Calculated properties

With DFT-r2SCAN, we obtain for Pt3ZrSr2Sb4 (#115) a mean atomic volume of 24 Å³/atom.
Calculations on hafnia (#60) (uniaxial strain ∥ [001]: +1.5%, transverse dimensions constant) with DFT-PBEsol (remark: doubtful: two programs disagree under PBEsol) yield an E_strain of 2.284 meV/atom.